First-principles data

Q: What does r2SCAN+rVV10 give for Ca5Ga2Sb6 [Pbam]?
A: The density is 4.76 g/cm³, the energy above competing phases is -14 meV/atom and the cohesive energy is 3.53 eV/atom.
When Ca5Ga2Sb6 (Pbam) is measured, the density is 4.7 g/cm³ (orthorhombic, from X-ray cell).

Task: estimate the r²SCAN result for MgAl₂O₄ spinel [Fd-3m].
Answer: density 3.59 g/cm³, energy above competing phases -41 meV/atom and cohesive energy 6.15 eV/atom
Measurements on it find a density of 3.6 g/cm³ (spinel, 296 K) and a cohesive energy of 6.101 eV per atom.

Q: What does r²SCAN give for SrCa₂Lu₆O₁₂ [P-6]?
A: The density is 8.25 g/cm³, the energy above competing phases is 42 meV/atom and the cohesive energy is 6.76 eV/atom.

Task: estimate the r²SCAN result for B2 YIn [Pm-3m].
Answer: density 6.39 g/cm³, energy above competing phases 17 meV/atom, cohesive energy 3.86 eV/atom and states at Fermi level 0.46 per eV per atom

Task: estimate the r²SCAN result for CuGa₂AsS₂ [I-4m2].
Answer: density 4.74 g/cm³ and energy above competing phases 39 meV/atom

Task: estimate the r²SCAN result for Sr₂Ir₂Zn [Immm].
Answer: density 9.12 g/cm³, energy above competing phases 14 meV/atom, cohesive energy 4.22 eV/atom and states at Fermi level 0.45 per eV per atom

Task: estimate the r2SCAN+D4 result for Sc₂SBr₂ [R-3m].
Answer: density 4.10 g/cm³, energy above competing phases -36 meV/atom and states at Fermi level 0.38 per eV per atom

Q: What does r²SCAN give for CuBe₂GaTe₄ [I-42m]?
A: The density is 5.51 g/cm³, the energy above competing phases is 19 meV/atom and the cohesive energy is 3.31 eV/atom.

Q: What does GGA-PBEsol give for WC-type HfS [P-6m2]?
A: The density is 10.51 g/cm³, the energy above competing phases is -209 meV/atom and the states at Fermi level is 0.06 per eV per atom.

Task: estimate the r2SCAN+U result for NaGaVO₄ [P2/c].
Answer: density 4.12 g/cm³ and energy above competing phases 97 meV/atom

Task: estimate the r²SCAN result for Tm3Pd4Ge4 [Immm].
Answer: density 10.19 g/cm³, energy above competing phases -11 meV/atom and states at Fermi level 0.55 per eV per atom

Q: What does r²SCAN give for MnCo5 [P-62m]?
A: The density is 8.60 g/cm³, the energy above competing phases is 160 meV/atom, the cohesive energy is 4.39 eV/atom and the states at Fermi level is 0.71 per eV per atom.